Y<sub>3</sub>CoAl in C2/m, monoclinic / r2SCAN / log moment slope with log volume 2.99 / hydrostatic bulk modulus 49.2 GPa
ordered Ti<sub>3</sub>In<sub>0.75</sub>Al<sub>0.25</sub> in P4/mmm, tetragonal / r2SCAN / log moment slope with log volume 1.46 / hydrostatic bulk modulus 97.9 GPa
La<sub>8</sub>ZnSi<sub>2</sub> in C2/m, monoclinic / r2SCAN / log moment slope with log volume 16.5 / hydrostatic bulk modulus 35.3 GPa
Li(O<sub>2</sub>)<sub>4</sub> in R-3m, rhombohedral / r²SCAN+rVV10 / log moment slope with log volume 0.21 / hydrostatic bulk modulus 23.0 GPa
VZn<sub>15</sub> in P-6m2, hexagonal / r2SCAN / log moment slope with log volume 0.82 / hydrostatic bulk modulus 94.5 GPa
Ba<sub>6</sub>Os<sub>2</sub>ON<sub>6</sub> in R-3, rhombohedral / r2SCAN / log moment slope with log volume 0.00 / hydrostatic bulk modulus 58.6 GPa
BiCrGeO5 in P-1 / r²SCAN+U / log moment slope with log volume 0.09 / hydrostatic bulk modulus 109 GPa
Y12Fe6Al in Im-3 / r2SCAN / log moment slope with log volume 0.83 / hydrostatic bulk modulus 53.8 GPa
Ba<sub>5</sub>ScTi<sub>4</sub>O<sub>15</sub> in Cm, monoclinic / r2SCAN / log moment slope with log volume 0.20 / hydrostatic bulk modulus 114 GPa
Hf<sub>2</sub>FeAg in P4/mmm, tetragonal / r2SCAN / log moment slope with log volume 2.16 / hydrostatic bulk modulus 127 GPa
TiMnGa<sub>2</sub> in P4/mmm, tetragonal / r2SCAN / log moment slope with log volume 0.96 / hydrostatic bulk modulus 104 GPa
Tb<sub>2</sub>CoGe<sub>2</sub> in C2/m, monoclinic / r2SCAN (remark: 4f moments left out) / log moment slope with log volume 3.32 / hydrostatic bulk modulus 88.9 GPa